First-principles data

* InGaZnO4 in the amorphous phase, O atom (bonded to 2 In and 2 Zn at 1.87 to 2.30 Å), defect-free, melt-quenched sample 8: r²SCAN (remark: such values missed their lab check; a learned potential made the glass) quadrupole coupling C_Q of ¹⁷O -2.57 MHz, field-gradient asymmetry η 0.57